α-cristobalite SiO2(101) with 4.9 single silanols per nm², band of the Si-O stretch of OH bonded to Si (mixed with the motion of the slab's own bonds; one mode per cell) at the reacting site after the step O-HfCl3* + H2S → O-HfCl2(SH)* + HCl (earlier: HfCl4 binds at O-H and loses Cl as HCl), 1.6 nm² cell by r2SCAN+rVV10 (remark: the product may have lower forms) → average interatomic distance in the bonds that stretch 1.615 Å, axial component of the bond's Cartesian interatomic force constant 28.2 eV/Å², proportion of the band due to the named motion 70 %
otherwise H-covered Si(001)-2×1, band of the antisymmetric Si-H stretch of SiH2 bonded to Cl and Ge (one mode per cell) at the reacting site after the step SiH2Cl2(g) → SiH2Cl* + Cl* (at the two atoms of one dimer (bare Si and bare Ge)), 2.4 nm² cell by r2SCAN+rVV10 (remark: the product may have lower forms) → average interatomic distance in the bonds that stretch 1.484 Å, axial component of the bond's Cartesian interatomic force constant 16.8 eV/Å²